[transition-state theory on rev-vdW-DF2//r²SCAN+rVV10 (no better than guessing on published processes)] W(110) (clean) vs. a-SiO2 (4.1 OH nm⁻²), initial uptake of dicarbonyl(cyclopentadienyl)(ethyl)ruthenium with no inhibitor, at 10 Pa precursor (remark: this method missed its lab check on sticking probabilities; first steps on ideal surfaces, not a film's selectivity; one patch of a glass that a learned potential made; the slab has a lower form; this approach missed its lab check on selectivity; uptake on SiO2 is rough; uptake on W(110) may be too high): log10 of the W(110)/SiO2 uptake rate ratio at 150 °C = 6.7, log10 of the W(110)/SiO2 uptake rate ratio at 250 °C = 6.4, log10 of the W(110)/SiO2 uptake rate ratio at 350 °C = 6.2